Calculated properties

PBEsol gives Si: silicon with 1 B and 1 C added, in charge state +1, structure 2ae84d an energy change from the start of -2.34 eV.